RPBE run on fcc Cu bicrystal with an asymmetric 52.2° Σ75 boundary (3 -4 0)∥(2 -11 10) and interstitial S at the boundary, site 3 of 62, sorted from most to least stable with an ML potential, 1.04 solute atoms nm⁻² (remark: not checked against measurements) finished: segregation energy, E_seg = E(segregated) − E(most stable site in bulk Cu) = -0.90 eV